First-principles data

At the r²SCAN+rVV10 level, CuCd2AlSe4 in I-4 shows a shear modulus of elasticity of 21 GPa and an elastic modulus of 56 GPa.